Calculated properties

an extra Ar atom in amorphous TaN, mean over cells, no tunneling by r2SCAN + harmonic transition-state theory (remark: not checked against measurements; a saddle's energy may be too low, if the glass itself settled; leaves out a cell with no converged saddle; for H in metallic glasses such barriers are mostly above the measured ones; a learned potential made the glass; may be off by several orders of magnitude) → log10 of the diffusion coefficient in m²/s at 25 °C -97.6, log10 of the diffusion coefficient in m²/s at 100 °C -79.5, log10 of the diffusion coefficient in m²/s at 400 °C -47.3
V2N (divanadium nitride) (P-31m, no. 162), F hopping between interstitial positions, [001] direction, where diffusivity is lowest by r2SCAN+rVV10 + harmonic transition-state theory on rescaled r2SCAN geometries and vibrations (remark: not checked against measurements; reaching this path from the most stable site may cost more) → log10 of the diffusion coefficient in m²/s at 100 °C -35.2, log10 of the diffusion coefficient in m²/s at 400 °C -22.3, log10 of the diffusion coefficient in m²/s at 800 °C -16.4, diffusion activation energy Q (from the slope of the Arrhenius plot at 400 °C) 2.14 eV, log10 of the diffusion pre-exponential factor D0 (m²/s) at 400 °C -6.3
TiAl3 (I4/mmm), He migration by the interstitial mechanism, in the slowest direction, along [001] by r2SCAN+rVV10 + harmonic transition-state theory on rescaled r2SCAN geometries and vibrations (remark: not checked against measurements; most of the impurity would be trapped at vacancies, so a measured diffusivity would be lower) → log10 of the diffusion coefficient in m²/s at 100 °C -17.8, log10 of the diffusion coefficient in m²/s at 400 °C -12.1, log10 of the diffusion coefficient in m²/s at 800 °C -9.4, diffusion activation energy Q (from the slope of the Arrhenius plot at 400 °C) 0.96 eV, log10 of the diffusion pre-exponential factor D0 (m²/s) at 400 °C -4.9
IrSi (Pnma), Cl migration by the interstitial mechanism, in the fastest direction, along [010] by RPBE + harmonic transition-state theory on rescaled r2SCAN geometries and vibrations (remark: not checked against measurements; the small cell strains the interstitial, raising its energy; the small cell strains the saddle, raising its energy; most of the impurity would be trapped at vacancies, so a measured diffusivity would be lower) → log10 of the diffusion coefficient in m²/s at 100 °C -19.4, log10 of the diffusion coefficient in m²/s at 400 °C -13.9, log10 of the diffusion coefficient in m²/s at 800 °C -11.4, diffusion activation energy Q (from the slope of the Arrhenius plot at 400 °C) 0.91 eV, log10 of the diffusion pre-exponential factor D0 (m²/s) at 400 °C -7.1
VSi2 (vanadium disilicide) (P6222, no. 180), O hopping between interstitial positions, highest-D direction, (001) in-plane by r2SCAN+rVV10 + harmonic transition-state theory on rescaled r2SCAN geometries and vibrations (remark: not checked against measurements; a lower path may have been missed) → log10 of the diffusion coefficient in m²/s at 100 °C -12.7, log10 of the diffusion coefficient in m²/s at 400 °C -10.3, log10 of the diffusion coefficient in m²/s at 800 °C -9.1, diffusion activation energy Q (from the slope of the Arrhenius plot at 400 °C) 0.41 eV, log10 of the diffusion pre-exponential factor D0 (m²/s) at 400 °C -7.2
Ni3Al (trinickel aluminide) (Pm-3m, no. 221), Cl hopping between interstitial positions by r2SCAN + harmonic transition-state theory (remark: not checked against measurements; run without spin, though r2SCAN would give the crystal moments; the small cell strains the interstitial, raising its energy; the small cell strains the saddle, raising its energy; most of the impurity would be trapped at vacancies, so a measured diffusivity would be lower) → log10 of the diffusion coefficient in m²/s at 100 °C -22.0, log10 of the diffusion coefficient in m²/s at 400 °C -15.1, log10 of the diffusion coefficient in m²/s at 800 °C -11.8, log10 of the diffusion pre-exponential factor D0 (m²/s) at 400 °C -6.4
CoSi (cobalt monosilicide) (P213, no. 198), S hopping between interstitial positions by RPBE + harmonic transition-state theory on rescaled r2SCAN geometries and vibrations (remark: not checked against measurements; the small cell strains the interstitial, raising its energy; the small cell strains the saddle, raising its energy; most of the impurity would be trapped at vacancies, so a measured diffusivity would be lower) → log10 of the diffusion coefficient in m²/s at 100 °C -12.4, log10 of the diffusion coefficient in m²/s at 400 °C -10.3, log10 of the diffusion coefficient in m²/s at 800 °C -9.4, diffusion activation energy Q (from the slope of the Arrhenius plot at 400 °C) 0.34 eV, log10 of the diffusion pre-exponential factor D0 (m²/s) at 400 °C -7.8
Mo3Si (trimolybdenum silicide) (Pm-3n, no. 223), Ar hopping between interstitial positions by PBEsol + harmonic transition-state theory on rescaled r2SCAN geometries and vibrations (remark: not checked against measurements; the small cell strains the interstitial, raising its energy; most of the impurity would be trapped at vacancies, so a measured diffusivity would be lower) → log10 of the diffusion coefficient in m²/s at 100 °C -12.3, log10 of the diffusion coefficient in m²/s at 400 °C -9.8, log10 of the diffusion coefficient in m²/s at 800 °C -8.6, diffusion activation energy Q (from the slope of the Arrhenius plot at 400 °C) 0.42 eV, log10 of the diffusion pre-exponential factor D0 (m²/s) at 400 °C -6.7
additional H atom in a-Ru37Ta37N26, neglecting quantum-mechanical tunneling, mean for the set of cells by r2SCAN + harmonic transition-state theory (remark: not checked against measurements; for H in metallic glasses such barriers are mostly above the measured ones; a learned potential made the glass; may be off by several orders of magnitude) → log10 of the diffusion coefficient in m²/s at 25 °C -20.4, log10 of the diffusion coefficient in m²/s at 100 °C -17.6, log10 of the diffusion coefficient in m²/s at 400 °C -12.7
WC (tungsten carbide) (P-6m2, no. 187), S hopping between interstitial positions, in its stable configuration S displaces C and occupies its site, in the direction of fastest diffusion, which lies in the (001) plane by PBEsol + harmonic transition-state theory on rescaled r2SCAN geometries and vibrations (remark: not checked against measurements; the small cell strains the saddle, raising its energy; a lower path may have been missed; most of the impurity would be trapped at vacancies, so a measured diffusivity would be lower) → log10 of the diffusion coefficient in m²/s at 100 °C -59.6, log10 of the diffusion coefficient in m²/s at 400 °C -36.0, log10 of the diffusion coefficient in m²/s at 800 °C -25.1, diffusion activation energy Q (from the slope of the Arrhenius plot at 400 °C) 3.92 eV, log10 of the diffusion pre-exponential factor D0 (m²/s) at 400 °C -6.7
TaSi2 (tantalum disilicide) (P6222, no. 180), H hopping between interstitial positions, over-barrier hopping only, along [001], where diffusion is fastest by r2SCAN + harmonic transition-state theory (remark: not checked against measurements) → log10 of the diffusion coefficient in m²/s at 100 °C -12.4, log10 of the diffusion coefficient in m²/s at 400 °C -9.5, log10 of the diffusion coefficient in m²/s at 800 °C -8.0, diffusion activation energy Q (from the slope of the Arrhenius plot at 400 °C) 0.52 eV, log10 of the diffusion pre-exponential factor D0 (m²/s) at 400 °C -5.6
Pd (Fm-3m), P migration by the interstitial mechanism by PBEsol + harmonic transition-state theory on rescaled r2SCAN geometries and vibrations (remark: not checked against measurements; run without spin, though r2SCAN would give the crystal moments) → log10 of the diffusion coefficient in m²/s at 100 °C -26.0, log10 of the diffusion coefficient in m²/s at 400 °C -16.9, log10 of the diffusion coefficient in m²/s at 800 °C -12.7, diffusion activation energy Q (from the slope of the Arrhenius plot at 400 °C) 1.51 eV, log10 of the diffusion pre-exponential factor D0 (m²/s) at 400 °C -5.6
Pt (platinum) (Fm-3m, no. 225), I hopping between interstitial positions, I kicks out Pt and takes its lattice site en route by r2SCAN+rVV10 + harmonic transition-state theory on rescaled r2SCAN geometries and vibrations (remark: not checked against measurements; run without spin, though r2SCAN would give the crystal moments; the small cell strains the interstitial, raising its energy; the small cell strains the saddle, raising its energy; one saddle of the network is mostly a move of host atoms, with an assumed prefactor; most of the impurity would be trapped at vacancies, so a measured diffusivity would be lower) → log10 of the diffusion coefficient in m²/s at 100 °C -13.2, log10 of the diffusion coefficient in m²/s at 400 °C -10.1, log10 of the diffusion coefficient in m²/s at 800 °C -8.7, diffusion activation energy Q (from the slope of the Arrhenius plot at 400 °C) 0.51 eV, log10 of the diffusion pre-exponential factor D0 (m²/s) at 400 °C -6.2
Hf (hafnium) (P63/mmc, no. 194), B hopping between interstitial positions, highest-D direction, (001) in-plane by RPBE + harmonic transition-state theory on rescaled r2SCAN geometries and vibrations (remark: the same calculation in r2SCAN missed its lab check on diffusivities) → log10 of the diffusion coefficient in m²/s at 100 °C -33.5, log10 of the diffusion coefficient in m²/s at 400 °C -21.0, log10 of the diffusion coefficient in m²/s at 800 °C -15.3, diffusion activation energy Q (from the slope of the Arrhenius plot at 400 °C) 2.07 eV, log10 of the diffusion pre-exponential factor D0 (m²/s) at 400 °C -5.6
an extra H atom in amorphous TaC, mean over cells, no tunneling by RPBE + harmonic transition-state theory on rescaled r2SCAN geometries and vibrations (remark: not checked against measurements; the glass itself settled at a site, which makes this unsure; for H in metallic glasses such barriers are mostly above the measured ones; a learned potential made the glass; may be off by several orders of magnitude) → log10 of the diffusion coefficient in m²/s at 25 °C -30.5, log10 of the diffusion coefficient in m²/s at 100 °C -25.7, log10 of the diffusion coefficient in m²/s at 400 °C -17.0
TiSi2 (titanium disilicide) (Cmcm, no. 63), Ar hopping between interstitial positions, argon substitutes for and ejects a lattice silicon atom during migration, along [001], where diffusion is fastest by r2SCAN+rVV10 + harmonic transition-state theory on rescaled r2SCAN geometries and vibrations (remark: not checked against measurements; the lowest interstitial has a host atom off its site, which may take a high barrier to reach; the small cell strains the interstitial, raising its energy; the small cell strains the saddle, raising its energy; the barrier within one plane is at rougher settings; one saddle of the network is mostly a move of host atoms, with an assumed prefactor; one hop wasn't confirmed by a DFT saddle, so a barrier may be higher; a lower path may have been missed; most of the impurity would be trapped at vacancies, so a measured diffusivity would be lower; reaching this path from the most stable site may cost more) → log10 of the diffusion coefficient in m²/s at 100 °C -19.5, log10 of the diffusion coefficient in m²/s at 400 °C -13.9, log10 of the diffusion coefficient in m²/s at 800 °C -11.4, diffusion activation energy Q (from the slope of the Arrhenius plot at 400 °C) 0.92 eV, log10 of the diffusion pre-exponential factor D0 (m²/s) at 400 °C -7.1